HCl adsorbed on amorphous SiO2 with 4.1 Si-CH3 per nm², coverage 0.69 per nm², intact
functional: CCSD(T)-corrected RPA+rSE//r2SCAN+rVV10
remark: not checked against measurements; one small patch, and a learned potential made the glass
adsorption energy (negative if bound): -0.33 eV